MS0 predicts that HfAuIn [F-43m] has a calculated largest eigenvalue gap in the neighborhood of the Fermi level of 0.512 eV and a calculated HOMO-LUMO energy gap ΔEHL of 0.512 eV.